{"formula": "orthorhombic LiMg₂HgF₈", "sg": "#65", "xc": "r2SCAN shifted to the HSE06 gap", "α_direct at λ = 589 nm [per μm]": 4.4}
{"formula": "orthorhombic SiTe", "sg": "#36", "xc": "r2SCAN+rVV10 shifted to the HSE06 gap", "α_direct at λ = 589 nm [per μm]": 18}